The (110) surface of ThSi2-type BaGe2 in I41/amd (5.0 Å film) was studied in GGA-PBEsol, where its surface energy equals 0.5 J/m².
Within GGA-PBEsol, a (110)-oriented surface of MnFeNi$_2$ in Pmmm (8.0 Å film) (remark: not the ground state) is found to have a work function of 4.8 eV.